RPBE//rev-vdW-DF2 predicts that the elementary step W(CH3)* + * → W(CH2)* + H* on W(110) has a reaction barrier measured from the adsorbed reactant of 0.70 eV.

optB88-vdW//rev-vdW-DF2 gives the elementary step CH3C(CH)OH* + * → CH2C(CH)OH* + H* on Ru(10-11) (remark: not checked against measurements) an energy of reaction with all species adsorbed separately of -0.24 eV.